| Crystal | Space group | Method | Remark | Result |
|---|---|---|---|---|
| Se5Sn3TeZn3 | P3m1, #156 | PBEsol | - | lowest optical-branch frequency at the BZ center (negative for an imaginary mode) -27.38 cm⁻¹ |
| AlGa2InSb4 | I-4, #82 | PBEsol | - | lowest optical-branch frequency at the BZ center (negative for an imaginary mode) 47.05 cm⁻¹ |
| InMgRhZr | F-43m, #216 | SevenNet-0 (machine-learned potential) | - | lowest optical-branch frequency at the BZ center (negative for an imaginary mode) 69.42 cm⁻¹ |
| MnO6SSr | P312, #149 | SevenNet-l3i5 (machine-learned potential) | - | lowest optical-branch frequency at the BZ center (negative for an imaginary mode) 115.2 cm⁻¹ |
| Pb4S3Se2Sn | I4/mmm, #139 | PET-OMat-S (machine-learned potential) | - | lowest optical-branch frequency at the BZ center (negative for an imaginary mode) -93.60 cm⁻¹ |
| In2MgTe4 | Ama2, #40 | PBEsol | - | lowest optical-branch frequency at the BZ center (negative for an imaginary mode) 21.72 cm⁻¹ |
| SnPtS4 | P2/m | optB88-vdW | - | lowest optical-branch frequency at the BZ center (negative for an imaginary mode) 99.44 cm⁻¹ |
| Cu3FeNi3Pd | P4mm, #99 | SevenNet-l3i5 (machine-learned potential) | - | lowest optical-branch frequency at the BZ center (negative for an imaginary mode) 71.20 cm⁻¹ |
| Ge2SrTe3 | P-3m1, #164 | HSE12 | - | lowest optical-branch frequency at the BZ center (negative for an imaginary mode) -70.88 cm⁻¹ |
| CoPtSi | P4/nmm, #129 | PBEsol | - | lowest optical-branch frequency at the BZ center (negative for an imaginary mode) 87.49 cm⁻¹ |
| NaScW2O8 | P-3m1 | PBEsol | - | lowest optical-branch frequency at the BZ center (negative for an imaginary mode) 41.42 cm⁻¹; ε_∞ (isotropic average) 3.405; onset of the high-absorption region (α ≥ 10/μm) 4.376 eV; 589 nm reflectivity 12.41 %; real refractive index (589 nm) 2.088; extinction coefficient κ (λ = 589 nm) 0.000 |
| Ni7V | P-6m2, #187 | HSE06 | doubtful: a missing or small moment may come from starting with too little spin, or none | lowest optical-branch frequency at the BZ center (negative for an imaginary mode) -32.27 cm⁻¹ |